Computed values

compound, symmetry, case, functional, cohesion energy [eV/atom], experimental value
Sn₄As₃, R-3m, -, r²SCAN+rVV10, 3.38, -
beta-FeB, Pnma, on the r2SCAN structure, RPA, 5.15, -
cubic Laves phase ZrFe₂, -, -, r2SCAN meta-GGA, 5.20, -
C15 LaRh₂, Fd-3m, -, r²SCAN+rVV10, 6.02, -
orthorhombic PdS₂, Pbca, geometry optimized at the r²SCAN+rVV10 level, RPA, 3.32, -
cubic Laves phase NbCo₂, -, -, r²SCAN+rVV10, 5.66, -
thortveitite-type Mn2P2O7, C2/m, -, r2SCAN meta-GGA, 5.35, -
cubic Laves phase LuAl₂, -, -, r²SCAN+rVV10, 4.57, -
hexagonal P₄O₁₀, R3c, structure relaxed at the r²SCAN level, AFQMC, 5.02, "cohesive energy = 4.9512 eV per atom (hexagonal, 0 K)"
Ruddlesden–Popper Sr₃Ti₂O₇, I4/mmm, -, r²SCAN+rVV10, 6.43, -
D8₈ Mn₅Si₃, -, -, r2SCAN meta-GGA, 4.15, -
Lu5Ge3, P63/mcm, -, r²SCAN+rVV10, 5.29, -
Cs₂Ba₃(P₂O₇)₂, P2₁2₁2₁, -, r2SCAN meta-GGA, 5.49, -
L12 PdAu₃, Pm-3m, -, r2SCAN meta-GGA, 3.68, -
β-PbF₂, -, -, r2SCAN meta-GGA, 4.08, PbF2 (phase not stated): cohesive energy = 3.51 eV per atom (heats of formation)
GaMo4S8, F-43m, -, r2SCAN meta-GGA, 4.69, -
C14 ScMn₂, -, -, r2SCAN meta-GGA, 3.63, -
CdI2-type TiCl2, P-3m1, -, r2SCAN meta-GGA, 4.23, -
ScAg₂, I4/mmm, -, r2SCAN meta-GGA, 3.54, -
LaIr₂, Fd-3m, -, r²SCAN+rVV10, 7.24, -
Heusler Co₂TiSn, -, -, r2SCAN meta-GGA, 4.69, -
Bi3(TeO6)(BO3), P63, -, r²SCAN+rVV10, 4.62, -
α-WB, -, -, r2SCAN meta-GGA, 7.46, "cohesive energy = 7.73 eV per atom (tetragonal, atomization energy from thermochemical data at 298 K)"
rock-salt LaS, Fm-3m, -, r2SCAN meta-GGA, 5.88, cohesive energy = 281 kcal/mol (298 K)